First-principles data

Crystal  Space group  Theory  Remark  Wavenumber of the most intense infrared band calculated with HSE06 [1/cm]
SrCu3Ge4O12  Im-3  HSE06  with a line 85% as strong at 510 cm⁻¹  322